{"compound": "tetragonal AlFe5Mn2", "space_group": "I4/mmm, no. 139", "method": "HSE06", "remark": "doubtful: the cell isn't fully relaxed", "calculated energy band gap [eV]": 0.00}
{"compound": "monoclinic C10H6B2F4N4", "space_group": "C2/m, no. 12", "system": "at a pressure of 4 GPa", "method": "HSE06+D3(BJ)", "calculated energy band gap [eV]": 4.75}